According to r²SCAN, Zn_{i} migration in Ta [No. 136] (remark: not checked against measurements) has a transition-state solution energy of Zn, highest saddle, vs. elemental bulk Zn of 3.70 eV. According to DD-r2SCAN, vanadium incorporated on the Al sublattice in rhombohedral perovskite AlLaO3 (net spin 0 μB at charge +2 and 1 μB at charge +1) (remark: such values missed their lab check) has a spectral width of the emission at T = 0 K (e⁻ capture, initial q = +2) of 0.55 eV and a free-to-bound emission linewidth at 0 K (hole capture in charge state +1) of 0.54 eV. According to r2SCAN ΔSCF on r2SCAN+rVV10 geometries, an N atom (bonded to 2 H and N) of intact adsorbed N2H4 on bare Ge(100) slab with p(2×2) dimer buckling (coverage 0.78 per nm²) (remark: not checked against measurements; less sure, as electrons probably drifted into a level that the hole pulls down) has a N 1s core-level shift (CLS) from the line of N with bonds to 2 H and to N in gas-phase N2H4 of -0.61 eV and a final-state contribution to the N 1s core-level shift relative to N bonded to 2 H and N in gas-phase N2H4 of -2.60 eV. At the r2SCAN+rVV10//rev-vdW-DF2 level, SiBrCH3(a) → CH3(a) + SiBr(a) on the tungsten (110) surface (remark: the same calculation in rev-vdW-DF2 missed its lab check; the path may rise further; only an estimate, as no saddle converged) shows an energy barrier for the surface reaction from the adsorbed initial state of 0.21 eV.